Simulation summary

| Compound | Space group | System | Theory | Calculated bandgap energy [eV] |
|---|---|---|---|---|
| C4 Ta5 Ti3 | P3m1, #156 | -3% isotropic strain within the (0001) plane | SCAN | 0.00 |
| Mo1 Nb1 S2 Se2 | P-6m2, #187 | at p = 6 GPa | DFT (LDA) | 0.00 |